## Cs$_{2}$AuBr (P4/mmm)
HSE06 results
atomic volume: 42 Å³/atom

## Mg$_{4}$CdZnO$_{6}$ (P$\bar{3}$m1)
r2SCAN results
atomic volume: 10 Å³/atom